Task: estimate the transition-state theory on HSE06-D3(BJ)//r²SCAN+rVV10 result for the reaction O-H* + Sb(NMe2)3 → O-Sb(NMe2)2* + HNMe2 (first ligand exchange) on α-cristobalite SiO2(101) with 4.9 single silanols per nm² (1.63 nm² cell) (remark: r2SCAN+rVV10 missed its lab check on barriers; a barrierless path may exist).
Answer: log10(k/s⁻¹) from the adsorbed state at 100 °C 10.4, log10(k/s⁻¹) from the adsorbed state at 200 °C 10.7, log10(k/s⁻¹) from the adsorbed state at 300 °C 10.9 and log10(k/s⁻¹) from the adsorbed state at 400 °C 11.1

Q: What does transition-state theory on r²SCAN+rVV10 give for the reaction SiH2Cl* → SiHCl* + H* (decomposition of an adsorbed fragment; the group's H moves to a surface Si atom that is two bonds from its site) at the two atoms of one dimer (Si-SiH2Cl and Si-Cl) on otherwise adsorbate-free Si(001)-2×1 at +1.5% in-plane strain (2.44 nm² surface cell) (remark: this method missed its lab check on barriers; a bare dimer is flat rather than buckled in some state; a spin crossing wasn't calculated; on this stretched face a flat dimer may be lower; the reference surface relaxed to a lower form)?
A: The log10 k (k in s⁻¹) at 400 °C is 6.8, the log10 k (k in s⁻¹) at 600 °C is 8.2, the log10 k (k in s⁻¹) at 800 °C is 9.2 and the log10 k (k in s⁻¹) at 1000 °C is 9.8.

Q: What does transition-state theory on HSE06-D3(BJ)//r²SCAN+rVV10 give for the reaction O-H* + WF6 → O-WF5* + HF (first ligand exchange) on hydroxylated ZnO(10$\bar{1}$0) (wurtzite) with 3.0 terminal OH, 3.0 bridging OH and 3.0 H$_2$O per square nanometre (1.34 nm² surface cell) (remark: r2SCAN+rVV10 missed its lab check on barriers; other bonds change too)?
A: The log10(k/s⁻¹) from the adsorbed state at 100 °C is -1.5, the log10(k/s⁻¹) from the adsorbed state at 200 °C is 1.6, the log10(k/s⁻¹) from the adsorbed state at 300 °C is 3.6 and the log10(k/s⁻¹) from the adsorbed state at 400 °C is 5.0.

Task: estimate the transition-state theory on ωB97M-V//r²SCAN+rVV10 result for the reaction AsH2C(CH3)3(g) → AsHC(CH3)3* + H* (dissociative adsorption; AsHC(CH3)3 goes to the Ga atom and H to the As atom) at two bonded surface atoms (bare Ga and bare As) on clean (110) surface of GaAs (1.35 nm² surface cell) (remark: r2SCAN+rVV10 missed its lab check on barriers).
Answer: log10(k/s⁻¹) from the adsorbed state at 400 °C 1.8, log10(k/s⁻¹) from the adsorbed state at 550 °C 3.8 and log10(k/s⁻¹) from the adsorbed state at 700 °C 5.3

Q: What does transition-state theory on rev-vdW-DF2//r²SCAN+rVV10 give for the reaction Al-N-H* + TiCl4 → Al-N-TiCl3* + HCl (next cycle's ligand exchange; following N-H* + AlMe3 → N-AlMe2* + CH4 and then N-AlMe2* + NH3 → N-AlMe(NH2)* + CH4 and then N-AlMe(NH2)* + NH3 → N-Al(NH2)2* + CH4; the grafted Al is bonded to one N and two NH2 of the surface) on (0001) surface of β-Si$_3$N$_4$ covered with NH$_2$ (6.0 nm⁻²) and NH (6.0 nm⁻²) (1.50 nm² supercell) (remark: r2SCAN+rVV10 missed its lab check on barriers; the products lie above the transition state)?
A: The log10(k/s⁻¹) from the adsorbed state at 100 °C is -2.6, the log10(k/s⁻¹) from the adsorbed state at 200 °C is 0.7, the log10(k/s⁻¹) from the adsorbed state at 300 °C is 2.8 and the log10(k/s⁻¹) from the adsorbed state at 400 °C is 4.2.

Task: estimate the transition-state theory on RPBE//r²SCAN+rVV10 result for the reaction O-H* + AlMe2(OiPr) → O-AlMe(OiPr)* + CH4 (first ligand exchange) on hydroxylated ZrO$_2$($\bar{1}$11) (monoclinic) with 2.3 terminal OH, 2.3 bridging OH and 2.3 H$_2$O per square nanometre (1.33 nm² surface cell) (remark: r2SCAN+rVV10 missed its lab check on barriers; other bonds change too).
Answer: log10(k/s⁻¹) from the adsorbed state at 100 °C 4.7, log10(k/s⁻¹) from the adsorbed state at 200 °C 6.5, log10(k/s⁻¹) from the adsorbed state at 300 °C 7.6 and log10(k/s⁻¹) from the adsorbed state at 400 °C 8.4

Q: What does transition-state theory on HSE06-D3(BJ)//r²SCAN+rVV10 give for the etch step *OH + *OH → *O + H2O(g) (H2O forming from OH and a neighbouring OH; once the site has reacted with 2 HCl) on clean α-Al$_2$O$_3$(1$\bar{1}$02) surface (1.22 nm² surface cell) (remark: not checked against measurements; the initial surface may have a lower form; the products lie above the transition state)?
A: The log₁₀ k at 25 °C (barrier crossing, k in s⁻¹) is -11.4, the log₁₀ k at 250 °C (barrier crossing, k in s⁻¹) is -0.7 and the log₁₀ k at 600 °C (barrier crossing, k in s⁻¹) is 5.0.

Task: estimate the transition-state theory on HSE06-D3(BJ)//r²SCAN+rVV10 with a ωB97M-V cluster correction result for the etch step (*Ge)2(*GeH)Ge(OH) + HF(g) + HF(g) → (*Ge)(*GeH)GeF(OH) + *GeH + HF(g) (HF breaking the Ge-Ge back bond, with a second HF as the proton's relay) on (OH + H)/Ge(100)-(2×1) (one pair on each dimer, every OH on the same side of the row) (at the Ge initially bonded to O at 1.80 Å and to Ge at 2.44, 2.45 and 2.52 Å, breaking its 2.44 Å bond, 1.28 nm² cell) (remark: r2SCAN+rVV10 missed its lab check on barriers; the relay never takes the proton).
Answer: log10(k/s⁻¹) for barrier crossing from the adsorbed state at 25 °C -21.3, log10(k/s⁻¹) for barrier crossing from the adsorbed state at 250 °C -6.2 and log10(k/s⁻¹) for barrier crossing from the adsorbed state at 600 °C 1.9